CdHgSe2 [Pmn21]
functional: GGA-PBEsol
K0: 52 GPa

Sr2FeNbO6 [P4/mmm]
functional: LAK
DOS within ~0.2 eV of EF: 0.100 states/eV per atom
spin polarization near the Fermi level: -37.63 %
maximum site-projected spin moment: 4.126 Bohr magnetons